According to rev-vdW-DF2//r2SCAN+rVV10, H2 adsorbed on TiN(111), with a full layer of O in the places of the next N, and H on one O in three, carrying the product of O-H* + MoF6 → O-MoF5* + HF (0.93 nm² cell) (remark: not checked against measurements) has a molecular ΔE_ads (negative for binding) of -0.11 eV.

According to optB88-vdW//r2SCAN+rVV10, trihydrido(trimethylamine)aluminium adsorbed on a full inhibitor layer of butanethiol (bound by BuSH → C4H9S* + ½ H2; 5.7 per nm²), less one molecule per cell, on bare ruthenium(0001) (1.57 nm² surface unit cell) (remark: not checked against measurements) has a molecular ΔE_ads (negative for binding) of -0.64 eV.

According to ωB97M-V//r2SCAN+rVV10, tetrakis(dimethylamido)hafnium adsorbed on a full inhibitor layer of HCOOH (bound by HCOOH + OH* → CHO2* + H2O; 6.7 per nm²) on a-HfO2 with a surface OH coverage of 6.7 per nm² (1.19 nm² surface unit cell) (remark: not checked against measurements; one patch of a glass that a learned potential made) has a molecular ΔE_ads (negative for binding) of -1.39 eV.

According to rev-vdW-DF2//r2SCAN+rVV10, bis(ethylcyclopentadienyl)ruthenium adsorbed on a full inhibitor layer of butyl(dimethylamino)dimethylsilane (bound by SiMe2(nBu)(NMe2) → SiC8H20N* + ½ H2; 1.3 per nm²) on bare Cu(111) (1.48 nm² cell) (remark: not checked against measurements) has a molecular ΔE_ads (negative for binding) of -0.77 eV.

According to optB88-vdW//r2SCAN+rVV10, bis(ethylcyclopentadienyl)ruthenium adsorbed on a full inhibitor layer of (dimethylamino)trimethylsilane (bound by SiMe3(NMe2) → SiC4H12N* + CH3*; 1.1 per nm²) on bare W-terminated (0001) surface of WC (0.88 nm² surface unit cell) (remark: not checked against measurements; crowded by its periodic images) has a molecular ΔE_ads (negative for binding) of -1.19 eV.

According to r2SCAN+rVV10, tricarbonyl(cycloheptatriene)molybdenum adsorbed on a full inhibitor layer of acetic acid (bound by AcOH → C2H3O* + O* + ½ H2; 3.9 per nm²), less one molecule per cell, on bare molybdenum(110) (1.54 nm² surface unit cell) (remark: not checked against measurements) has a molecular ΔE_ads (negative for binding) of -1.91 eV.

According to HSE06-D3(BJ)//r2SCAN+rVV10, bis(ethylcyclopentadienyl)ruthenium adsorbed on a full inhibitor layer of phenylphosphonic acid (bound by PhPO3H2 + OH* → PC6H6O3* + H2O; 3.4 per nm²), less one molecule per cell, on a-SiO2 with a surface OH coverage of 4.1 per nm² (1.45 nm² surface unit cell) (remark: not checked against measurements; one patch of a glass that a learned potential made; the slab has a lower form) has a molecular ΔE_ads (negative for binding) of -0.93 eV.

At the r2SCAN+rVV10 level, MoO2Cl2 adsorbed on a full inhibitor layer of aniline (bound by aniline → aniline*; 1.3 per nm²) on bare iridium(111) (1.59 nm² surface unit cell) (remark: not checked against measurements) shows a molecular ΔE_ads (negative for binding) of -2.86 eV.

At the r2SCAN+rVV10 level, (cyclopentadienyl)tris(dimethylamido)hafnium adsorbed on a full inhibitor layer of hexanethiol (bound by HexSH → C6H13S* + ½ H2; 6.1 per nm²) on bare tungsten(110) (1.48 nm² surface unit cell) (remark: not checked against measurements) shows a molecular ΔE_ads (negative for binding) of -0.59 eV.

According to r2SCAN+rVV10, bis(ethylcyclopentadienyl)ruthenium adsorbed on a full inhibitor layer of butylphosphonic acid (bound by BuPO3H2 + OH* → PC4H10O3* + H2O; 3.8 per nm²), less one molecule per cell, on OH-terminated disordered RuO2 layer on Ru(0001) at 3.8 OH/nm², modelling native ruthenium oxide (1.57 nm² surface unit cell) (remark: not checked against measurements; its electronic state is in doubt; one patch of a glass that a learned potential made; the reference layer relaxed to a lower form) has a molecular ΔE_ads (negative for binding) of -0.92 eV.

According to ωB97M-V//r2SCAN+rVV10, (1,3-cyclohexadiene)(methylcyclopentadienyl)iridium adsorbed on amorphous Si3N4 with 4.3 NH2 and 4.3 NH per nm² (1.16 nm² cell) (remark: not checked against measurements; one patch of a glass that a learned potential made; the slab has a lower form) has a molecular ΔE_ads (negative for binding) of -1.07 eV.

At the r2SCAN+rVV10 level, H2 adsorbed on amorphous Ta2O5 with adsorbed O-Ru(EtCp)* (OH density 4.7 per nm²) from the reaction of Ru(EtCp)(dmpd) with O-H* that releases dimethylpentadiene (Hdmpd) (1.27 nm² surface unit cell) (remark: not checked against measurements; a bond of the adsorbed molecule is much longer than in the gas; one patch of a glass that a learned potential made; the precursor's own reaction is doubtful; the slab has a lower form) shows a molecular ΔE_ads (negative for binding) of -0.50 eV.

At the HSE06-D3(BJ)//r2SCAN+rVV10 level, H2 adsorbed on Ru(C6H6)(chd)-exposed amorphous Al2O3 (7.2 OH·nm⁻²) carrying O-Ru(C6H6)(chd·H)* from reaction with O-H* (1.11 nm² surface unit cell) (remark: not checked against measurements; one patch of a glass that a learned potential made; the slab has a lower form) shows a molecular ΔE_ads (negative for binding) of -0.14 eV.

At the HSE06-D3(BJ)//r2SCAN+rVV10 level, bis(ethylcyclopentadienyl)ruthenium adsorbed on a full inhibitor layer of aniline (bound by aniline + OH* → C6H6N* + H2O; 4.3 per nm²), less one molecule per cell, on a-InGaZnO4 with a surface OH coverage of 6.9 per nm² (1.16 nm² surface unit cell) (remark: not checked against measurements; crowded by its periodic images; one patch of a glass that a learned potential made; the slab has a lower form) shows a molecular ΔE_ads (negative for binding) of -0.95 eV.

According to optB88-vdW//r2SCAN+rVV10, MoO2Cl2 adsorbed on a full inhibitor layer of pyridine (bound by pyridine → C5H4N* + ½ H2; 5.2 per nm²) on bare cubic TaN(100), distorted (1.54 nm² cell) (remark: not checked against measurements; the adsorbed precursor is ionized, so this holds only at about one per cell; the ideal slab's distortion is peculiar to this cell; the reference layer relaxed to a lower form) has a molecular ΔE_ads (negative for binding) of -1.21 eV.

According to HSE06-D3(BJ)//r2SCAN+rVV10, H2 adsorbed on amorphous WO3 with 4.1 OH per nm² (a model of tungsten's native oxide), carrying the product of O-H* + Mo(NMe2)4 → O-Mo(NMe2)3* + HNMe2 (1.46 nm² surface unit cell) (remark: not checked against measurements; one patch of a glass that a learned potential made; the precursor's own reaction is doubtful) has a molecular ΔE_ads (negative for binding) of -0.10 eV.